First-principles data

transition state of the gas-phase oxidative addition MoCp2 + H2O → MoHCp2(OH), on the S = 0 spin surface by ωB97X-D3(BJ) -> length of the O-H bond being cleaved 1.33 Å, MBO of the breaking O–H bond 0.36, bond-forming Mo···O distance 2.21 Å, Mayer bond order of the forming Mo-O bond 0.46, bond-forming Mo···H distance 1.75 Å, Mayer bond order of the forming Mo-H bond 0.51
amorphous oxide with a metal composition of In:Ga:Zn = 2:1:2, O atom (bonded to 1 In and 2 Zn; to 1 In, 1 Ga and 2 Zn without the defect; 2.02 Å from the defect) at an O vacancy (charge +2; the missing O was bonded to 3 In and 1 Zn; nearest metals In at 2.1 Å, Zn at 2.1 Å, In at 2.3 Å, In at 2.7 Å and In at 3.3 Å) by r²SCAN (remark: such values missed their lab check; a learned potential made the glass) -> C_Q(¹⁷O) 5.75 MHz, EFG tensor asymmetry 0.74
amorphous oxide with a metal composition of In:Ga:Zn = 3:1:1, O atom (bonded to 2 In, 1 Ga and 1 Zn; 2.94 Å from the defect) at an O vacancy holding one H (charge +1; as H on metal; the missing O was bonded to 2 In and 2 Zn; nearest metals Zn at 1.8 Å, In at 2.2 Å, Zn at 2.6 Å, In at 3.1 Å and Ga at 3.1 Å) by r²SCAN (remark: such values missed their lab check; a learned potential made the glass) -> C_Q(¹⁷O) 1.78 MHz, EFG tensor asymmetry 0.74
rutile germanium dioxide in P4₂/mnm, Pb at the Ge position by r²SCAN -> Bader charge on Pb for defect charge state q = 0 2.34 e
β-Mn-type Mo₃Al₂C, r2SCAN-optimized geometry by GGA-PBEsol -> average Fermi velocity 2.08 ×10⁵ m/s
ruthenium–lanthanum neutral-atom pair in isolation, lowest-energy electronic solution found, head-on encounter, energy as ECM by scalar-relativistic LDA (remark: not checked against measurements) -> minimum internuclear distance at a collision energy of 1000 eV 0.713 Å, minimum internuclear distance at a collision energy of 3000 eV 0.518 Å
a-Ga₂O₃, Ga atom (bonded to 4 O; 3.24 Å from the defect) at interstitial H (charge -1; as H on metal; nearest metals Ga at 1.5 Å, Ga at 2.9 Å, Ga at 2.9 Å, Ga at 3.0 Å and Ga at 3.0 Å) by LAK on r2SCAN geometries (remark: such values missed their lab check; a learned potential made the glass; usually not the lowest form at this charge; includes a lasting rearrangement of the glass) -> ⁷¹Ga NMR quadrupolar coupling parameter C_Q 26.0 MHz
rutile-type TiO₂, (001) film at +1% biaxial strain, space group I212121, the ideal rutile cell's axes a ≤ b, single domain at 0 K and fixed strain by r2SCAN+rVV10 with PBEsol's Born charges and ε∞ (remark: this method missed its lab check; its symmetry isn't settled; undoped rutile TiO2 comes out much too soft) -> static relative permittivity εr (lowest principal value) 227, intermediate principal static dielectric constant 228, highest principal value of the static permittivity tensor 407
gallium-doped tetragonal Hf₀.₅Zr₀.₅O₂ (space group P42/nmc) with Ga on 6.25% of its cation sites and compensating vacancies on 1.56% of its O sites, on a (111) polar-phase template at +2% epitaxial strain, in its own energetically favored orientation, one Hf₁₅Zr₁₅Ga₂O₆₃ quasirandom configuration by r2SCAN+rVV10 (remark: the tetragonal cell is distorted, and is tetragonal only on average) -> O effective coordination number 3.1, mean interatomic distance from O to its bonded neighbors 2.114 Å
the asymmetric 46.4° grain boundary (12 -11 5)/(16 -3 -5) (Σ29) in L12 Al3Sc by RPBE (remark: not checked against measurements) -> GBE 0.93 J/m2
the aqueous equilibrium [MoOF4(HF)] ⇌ [MoOF5]⁻ + H⁺ by ωB97M-V/C-PCM//B3LYP-D4 with no outer waters and a literature proton hydration energy (remark: the same calculation in ωB97M-V/SMD missed its lab check) -> pKa value at 25 °C -15.3
clean NiAl(110) surface, C atom (bonded to O, and to Ni of the surface) of intact adsorbed CO, surface coverage 1.08 nm⁻² by RPBE ΔSCF on r2SCAN+rVV10 geometries (remark: its lab check passed, but had no case like this) -> Fermi-referenced C 1s XPS binding energy calibrated to a single measured peak 286.00 eV
amorphous In-Ga oxide (In:Ga = 1:1), In atom (neighbours O at 2.06, 2.07, 2.12, 2.14 and 2.34 Å; nearest metal Ga at 3.19 Å; 2.56 Å from the defect) at interstitial H (charge +1; as a hydroxyl; nearest metals Ga at 2.4 Å, In at 2.6 Å, In at 2.6 Å, In at 2.9 Å and In at 3.2 Å) by r²SCAN (remark: such values missed their lab check, which had only other elements; a learned potential made the glass) -> ¹¹⁵In quadrupolar coupling constant C_Q -247 MHz, EFG tensor asymmetry 0.53
amorphous SiO₂ surface bearing 4.1 OH groups per nm², reaction O-H* + O-SiH(NMe2)2* → (O)2SiH(NMe2)* + HNMe2 (later ligand exchange; following O-H* + SiH(NMe2)3 → O-SiH(NMe2)2* + HNMe2; the grafted Si is bonded to one O of the surface), 1.45 nm² simulation cell by ωB97M-V//r2SCAN+rVV10 with a CCSD(T) cluster correction (remark: r2SCAN+rVV10 missed its lab check on barriers; one patch of a glass that a learned potential made) -> reaction barrier 0.58 eV, reverse activation barrier measured from the adsorbed final state 0.76 eV
cubic copper in Fm3̄m, pair of substitutional titanium (replacing copper) and interstitial hydrogen atoms, cell with 108 lattice sites, defect–defect distance 1.96 Å, 4 bridging host atoms, H 5-fold coordinated to Cu by RPBE on rescaled r2SCAN geometries (remark: not checked against measurements) -> binding energy Eb (positive values indicate an attractive interaction) 0.137 eV
orthorhombic nickel monosilicide in Pnma, N interstitial defect, ground-state configuration, N adjacent to 2 Si and 3 Ni, N₂ gas as the N reservoir by r²SCAN (remark: not checked against measurements) -> E_sol (no ZPE) 1.86 eV, ZPE-corrected solution energy 1.89 eV